With DFT-r2SCAN, we obtain for a Zn atom (bonded to 4 O at 1.97 to 2.00 Å) in indium zinc oxide (amorphous, 1 In per 2 Zn) (defect-free, melt-quenched sample 3) (remark: such values missed their lab check; a learned potential made the glass) a quadrupole coupling C_Q of ⁶⁷Zn of -15.6 MHz and a field-gradient asymmetry η of 0.73.
Calculations on Si dangling bond with two Si and one O back bonds near the Si(001)/SiO2 interface (1.2 Å into the Si from interface 1, total charge 0, reaction: Si-H + NH3 → Si-NH2 + H2) with DFT-r2SCAN (remark: one path at one site in one model; only H's modes are counted; not checked against measurements) yield a zero-point correction to the forward barrier (with hydrogen) of -0.175 eV, a zero-point correction to the forward barrier (with deuterium) of -0.124 eV, a zero-point correction to the reverse barrier (with hydrogen) of -0.022 eV, a zero-point correction to the reverse barrier (with deuterium) of -0.016 eV, a zero-point correction to the reaction energy (with hydrogen) of -0.153 eV and a zero-point correction to the reaction energy (with deuterium) of -0.108 eV.
Calculations on one Ga atom on free-standing monolayer 1H-MoSe2 with a vacancy of one Mo and all its six Se neighbours (where it lands, in a periodic sheet of 74 atoms) with HSE06+rVV10 on r2SCAN+rVV10 geometries yield a highest filled level relative to the vacuum (on the atom's side) of -5.71 eV and a lowest empty level relative to the vacuum (on the atom's side) of -5.01 eV.
With transition-state theory on PBEsol with r2SCAN+rVV10's prefactor, we obtain for an isolated In atom on bare Ge(100) with tilted surface dimers in p(2×2) order (remark: the same calculation in r2SCAN+rVV10 missed its lab check on barriers; the search for paths was incomplete; the prefactor is assumed, and may be tenfold off; only a scale, as the barrier is under 3 kT) a rate per path of hopping in the easiest direction (400 °C) of 1.4e+11 s⁻¹.
Calculations on diffusion of the pair of substitutional O and a vacancy on N sites along the Σ5 (210)[001] symmetric tilt grain boundary in rock-salt TiN with DFT-r2SCAN (remark: not checked against measurements) yield a segregation energy from the same defect in bulk TiN (negative if bound) of -0.31 eV.
With DD-PBE0 on HSE06 geometries, we obtain for a strontium-for-hafnium substitution next to hydrogen at an interstitial site in monoclinic HfO2 (charge 0, spin 1/2, about C1 symmetry, nucleus: Hf with 7 O at 2.02 to 2.44 Å, 2.03 Å from the atom with the most spin) (remark: this charge is never the stable one) a net spin on the atom (in its Voronoi cell) of -0.015 electrons.
Calculations on a short-circuited NbN(111)/Hf0.5Zr0.5O2(001)/NbN(111) capacitor with a polar Pca2_1 film and Nb-terminated electrodes (8 cation planes thick, ordered alloy, rock-salt NbN strained to fit the film, abrupt single-domain model, polarization counted from cubic fluorite, polarized from bottom to top, with one O moved from the film's outermost layer into the electrode at the top interface, one per 79 Å², neutral cell, planes counted from the interface that the polarization points away from) with r2SCAN+rVV10 (remark: not checked against measurements; an electrode reconstructed) yield a density of states at the Fermi level in cation plane 1 of 0.21 per eV per cation, a density of states at the Fermi level in cation plane 2 of 0.013 per eV per cation, a density of states at the Fermi level in cation plane 3 of 0.0013 per eV per cation, a density of states at the Fermi level in cation plane 4 of 0.00013 per eV per cation, a density of states at the Fermi level in cation plane 5 of 0.00025 per eV per cation and a density of states at the Fermi level in cation plane 6 of 0.0027 per eV per cation.
Calculations on the reaction CF* → C* + F* on Ru(0001) precovered with 3.9 CN per nm² (1.02 nm² cell) with harmonic transition-state theory on r2SCAN+rVV10//rev-vdW-DF2 (remark: the same calculation in rev-vdW-DF2 missed its lab check on clean surfaces' barriers) yield a log10 of the forward rate constant in s⁻¹ (200 °C) of 0.7, a log10 of the forward rate constant in s⁻¹ (300 °C) of 2.8, a log10 of the forward rate constant in s⁻¹ (400 °C) of 4.3 and a log10 of the backward rate constant in s⁻¹ (300 °C, per site at unit coverages) of 2.6.